We ran r2SCAN+D3(BJ) on a substitutional iodine impurity in trigonal Te (No. 152) (1 out of 27) (remark: doubtful: it includes the strain energy of another functional's geometry) and found that its energy of substitution is -0.04 eV. We ran DFT-PBEsol on N substituting for O (5-fold site) in SrRuO3 (Cmcm) (8.33% N) and found that its a-axis length is 3.177 Å, its lattice parameter b is 10.12 Å, its c-axis lattice parameter is 7.410 Å, its average distance from the dopant site to its 2 nearest neighbors is 1.857 Å and its relative change in volume per atom is 0.717 %. We ran GFN1-xTB (tight binding) on B6N3AsP2 (P31m) and found that its hole effective mass (harmonic mean over directions) is 0.343 m_0, its G$_{Hill}$ is 157.3 GPa, its isotropic Young's modulus in the Voigt–Reuss–Hill (VRH) scheme is 378.0 GPa, its max. Γ phonon freq. (computed cell) is 956.4 1/cm and its excess enthalpy over a mechanical mixture of P3m1 B$_2$NP and P3m1 B$_2$NAs is 15.74 meV per atom. When a (010)-oriented surface of monoclinic ordered Ga$_{0.5}$Al$_{0.5}$N (No. 8) (t$_{film}$ = 7.9 Å) is calculated with PBE+D3, the theoretical min. direct gap is 2.277 eV. We ran DFT (LDA) on a two-dimensional structure of rhombohedral TiSeTe (No. 160) (N = 3 layers) and found that its work function φ is 5.57 eV. When tetragonal TiMoN (No. 119) is calculated with PET-MAD-S 1.6 (machine-learned potential), the elastic tensor component C$_{44}$ is 100.0 GPa. When the (010) surface of MgCdZn4O6 (Cm) (5.0 Å film) is calculated with DFT-PBE, the theoretical E$_{gap}$ is 1.82 eV. When manganese replacing indium in rocksalt InN (No. 225) (1 out of 16) is calculated with DFT-PBE, the energy of substitution is 0.07 eV. When a two-dimensional structure of monoclinic Nb$_3$MoS$_8$ (No. 8) (1 monolayer) is calculated with PBE+D3(BJ), the cleaving energy is 0.57 J/m2. We ran PBE0@PBE on a (11-20)-oriented surface of rhombohedral ordered ZnS$_{0.5}$Te$_{0.5}$ (No. 160) (t$_{film}$ = 6.1 Å) and found that its VBM depth below vacuum is 6.46 eV. We ran rev-vdW-DF2 on tetragonal FeTe and found that its DOS within ~0.4 eV of E$_F$ is 0.779 states/eV per atom, its spin polarisation of the electronic states near the Fermi level is 1.69 % and its highest spin moment of any atom is 1.957 μB. In experiments on FeTe (P4/nmm), the ordered moment is 2.3 μB (for Fe, approximate). When a neutral gold vacancy in C1b AuMnSn (24-atom host supercell) is calculated with DFT (r2SCAN), the mean outward relaxation of the nearest neighbours around the defect is -0.153 Å and the maximum atomic displacement in the host lattice is 0.169 Å.